We ran mBJ on lithium indate (LiInO2) [R-3m] and found that its mean electron effective mass is 0.45 m_e. When Ga3InP4 [R3m] is calculated with DFT-PBE, the mean electron effective mass is 0.08 m_e. When SrGeO3 [R32] (at 20 GPa) is calculated with GLLB-SC, the mean electron effective mass is 0.45 m_e. We ran DFT-PBE on YScIn2N4 [Fmmm] and found that its mean electron effective mass is 0.19 m_e. When BAl3As4 [Amm2] (-1.5% isotropic strain within the (100) plane) is calculated with DFT (LDA), the mean electron effective mass is 0.17 m_e. We ran DFT-r2SCAN on trizinc tellurate (Zn3TeO6) [R3] and found that its mean electron effective mass is 0.26 m_e. When LaTeCl [P4/nmm] (-2.4% [110] uniaxial strain) is calculated with DFT-PBEsol, the mean electron effective mass is 0.39 m_e. When Hg2Mg2Se3Te [Cm] is calculated with revPBE, the mean electron effective mass is 0.09 m_e. When Hf2PbBaO6 [P4/mmm] is calculated with DFT-PBE (remark: doubtful), the mean electron effective mass is 0.86 m_e. We ran GLLB-SC on boric oxide (B2O3) [R-3c] and found that its mean electron effective mass is 0.84 m_e. When tetragonal lead titanium oxide [P4mm] (+1% isotropic strain within the (001) plane) is calculated with DFT-PBE (remark: doubtful: it relaxed to a cell whose proportions differ from the given one's by over 8%), the mean electron effective mass is 1.02 m_e. We ran WC on CsKClI [P4/mmm] (under an applied pressure of 1 GPa) and found that its mean electron effective mass is 0.40 m_e. We ran DFT-PBEsol on baddeleyite-type TiO2 [P21/c] and found that its mean electron effective mass is 1.82 m_e. Experimentally, TiO2 (anatase, I41/amd) has an electron mass of 1 m_e (approximate). When GaBNP [P-6m2] (+1% biaxial strain parallel to (0001), zero out-of-plane strain) is calculated with DFT (LDA), the mean electron effective mass is 0.21 m_e. When ZnCdMgO3 [P3m1] (uniaxial strain ∥ [1-100]: +1.5%, transverse dimensions constant) is calculated with DFT-PBE, the mean electron effective mass is 0.19 m_e. When willemite-II trisilicon tetranitride (-1.5% [001] uniaxial strain) is calculated with DFT-PBE (remark: doubtful), the mean electron effective mass is 0.61 m_e. Measurements on Si3N4 (amorphous) find an electron mass of 0.5 m_e (film, approximate value). We ran DFT-PBE on TiHfSr2O6 [I4/m] (+1.2% isotropic strain within the (001) plane) (remark: doubtful) and found that its mean electron effective mass is 0.78 m_e. We ran r²SCAN+D3(BJ) on α-beryllium dichloride (-1% isotropic strain within the (100) plane) and found that its mean electron effective mass is 0.61 m_e. When Sr2LaNbO6 [I4/m] is calculated with AM05, the mean electron effective mass is 0.86 m_e. When Sn2CdMgO6 [R3] (+4.5% [0001] uniaxial strain) is calculated with DFT-PBEsol, the mean electron effective mass is 0.22 m_e. We ran TASK on Co2CaSe4 [Fd-3m] and found that its mean electron effective mass is 0.62 m_e. When m-hafnium dioxide is calculated with SCAN, the mean electron effective mass is 1.30 m_e. We ran DFT-PBEsol on Ge2SiN4 [Cc] (+3% biaxial strain in the (100) plane) and found that its mean electron effective mass is 0.27 m_e. When calcite LuBO3 [R-3c] (+2% biaxial strain in the (0001) plane) is calculated with r²SCAN+D3(BJ), the mean electron effective mass is 0.44 m_e.